Calculated properties

compound  space group  method  result
Rb2KTaNb2O9  P3m1  N12  elastic stiffness coefficient c33 219.5 GPa; elastic stiffness coefficient c44 26.62 GPa; maximum phonon frequency at Γ (simulation cell) 872.0 cm^-1; ν (Hill average) 0.373; longitudinal wave velocity of the polycrystalline aggregate 4.950 km/s; v_t (polycrystal) 2.231 km/s
IrPd2Zn5  I4/mmm  PBEsol  elastic stiffness coefficient c33 210.5 GPa; elastic stiffness coefficient c44 86.45 GPa; ν (Hill average) 0.333; longitudinal wave velocity of the polycrystalline aggregate 4.743 km/s; v_t (polycrystal) 2.372 km/s; Debye temperature from elastic constants 331.8 K
LaIrCoP2  I-4m2  PBEsol  elastic stiffness coefficient c33 149.6 GPa; elastic stiffness coefficient c44 34.27 GPa; ν (Hill average) 0.326
Zr3Ti3GaSb2  P-62m  PBEsol  elastic stiffness coefficient c33 168.0 GPa; elastic stiffness coefficient c44 85.45 GPa; ν (Hill average) 0.275